First-principles data

wurtzite aluminum nitride, Ca–Sc defect pair (Ca_Al–Sc_Al), charge 0, spin 1/2, about C1 symmetry, nucleus: Al with 4 N at 1.85 to 1.90 Å, 1.9 Å from the atom with the most spin; PBEsol on HSE06 geometries (remark: the isotropic part lacks core polarization); a_iso(²⁷Al) -19.8 MHz; axial part b of the aluminum-27 hyperfine interaction (A∥ = A_iso + 2b) 0.47 MHz